Within r2SCAN meta-GGA, BeIn<sub>2</sub>F<sub>4</sub> (beryllium indium fluoride) [P2<sub>1</sub>/c] (no spin) is found to have a ρ<sub>calc</sub> of 4.24 g/cm^3 and a cohesive energy of 4.28 eV/atom.

Cs<sub>3</sub>AuI<sub>2</sub> (cesium gold iodide) [I4/mmm] was studied in r2SCAN+rVV10, where its E<sub>form</sub> equals -1.23 eV/atom.